Calculated properties

Task: estimate the r2SCAN+U result for Co9Cu3O16 (space group P-4).
Answer: volume 9.7 Å³/atom

Task: estimate the DFT (r2SCAN) result for ScSiO5B (space group P-1) (spin-paired calculation).
Answer: volume 11.4 Å³/atom

Experiment gives B2O3 (amorphous) a bulk modulus of 13 GPa (adiabatic).
Q: What does r2SCAN+rVV10 give for boron trioxide (space group P3121) (spin-paired calculation)?
A: The bulk modulus is 13 GPa.

Q: What does r2SCAN+U+rVV10 give for chromium pentafluoride (space group Pbcm)?
A: The net moment is 0.00 μB/atom.

Q: What does DFT (r2SCAN) give for Ru6Fe2TaTi3Ge4 (space group R-3m)?
A: The shear modulus is 106 GPa and the Young's modulus is 276 GPa.

Q: What does DFT (r2SCAN) give for Ru2TeO6 (space group P42/mnm)?
A: The density is 6.99 g/cm³, the cohesive energy is 4.61 eV/atom and the states at Fermi level is 0.293 per eV per atom.

Q: What does r2SCAN+rVV10 give for LaCu3Sb2 (space group C2/m)?
A: The density is 7.83 g/cm³, the energy above competing phases is 28 meV/atom, the cohesive energy is 4.24 eV/atom and the states at Fermi level is 0.26 per eV per atom.

Q: What does DFT (r2SCAN) give for Pd5C3Bi (space group Amm2)?
A: The net moment is 0.00 μB/atom.